DFT results

* α-cristobalite SiO₂(101) at a hydroxyl coverage of 4.9 nm⁻² (one OH per silanol Si), reaction O-SiHMe(OEt)* + H2O → O-SiHMe(OH)* + EtOH (co-reactant's ligand exchange; following O-H* + SiHMe(OEt)2 → O-SiHMe(OEt)* + EtOH; the grafted Si is bonded to one O of the surface), A_cell = 1.63 nm²: rev-vdW-DF2//r²SCAN+rVV10 (remark: not checked against measurements) adsorption energy before reaction (negative if bound) -0.73 eV, reaction energy (from the separated reactants to the separated products) 0.08 eV, reaction energy (from the separated reactants to the separated products, at the best site found) 0.02 eV, reaction energy (from the separated reactants to the adsorbed products, before desorption) -0.75 eV, desorption energy of the gaseous product 0.82 eV